Hf<sub>4</sub>Fe<sub>3</sub>Ir (No. 123) was studied in LDA, where its stiffness matrix element C13 equals 175.7 GPa, its stiffness matrix element C33 equals 282.5 GPa, its stiffness matrix element C44 equals 64.14 GPa, its highest Γ-point phonon frequency of the simulation cell equals 227.7 cm⁻¹, its largest on-site spin moment equals 0.418 μB and its magnetocrystalline anisotropy K per atom (K > 0 for an easy axis) equals 0.001 meV per atom.
TiCo2Cu (P4/mmm) was studied in r2SCAN (remark: doubtful), where its stiffness matrix element C13 equals 152.7 GPa, its stiffness matrix element C33 equals 237.6 GPa, its stiffness matrix element C44 equals 145.5 GPa, its largest on-site spin moment equals 0.902 μB, its VRH Poisson's ratio equals 0.266 and its aggregate compressional wave velocity V<sub>P</sub> equals 6.312 km/s.
Within PBEsol, Ni<sub>2</sub>MnFe (No. 123) (1 + 1 superlattice) (remark: not the ground state) is found to have a stiffness matrix element C13 of 152.4 GPa, a stiffness matrix element C33 of 354.0 GPa, a stiffness matrix element C44 of 148.1 GPa, a largest on-site spin moment of 2.278 μB, a VRH Poisson's ratio of 0.272 and an aggregate compressional wave velocity V<sub>P</sub> of 6.303 km/s.
Co3Pt (P4/mmm) was studied in PBEsol, where its stiffness matrix element C13 equals 198.2 GPa, its stiffness matrix element C33 equals 315.1 GPa, its stiffness matrix element C44 equals 159.2 GPa, its highest Γ-point phonon frequency of the simulation cell equals 256.6 cm⁻¹, its largest on-site spin moment equals 1.740 μB and its VRH Poisson's ratio equals 0.293.
Zr2Fe3W (R-3m) was studied in PBEsol, where its stiffness matrix element C13 equals 150.2 GPa, its stiffness matrix element C33 equals 310.4 GPa, its stiffness matrix element C44 equals 62.91 GPa, its highest Γ-point phonon frequency of the simulation cell equals 316.6 cm⁻¹, its largest on-site spin moment equals 0.691 μB and its VRH Poisson's ratio equals 0.333.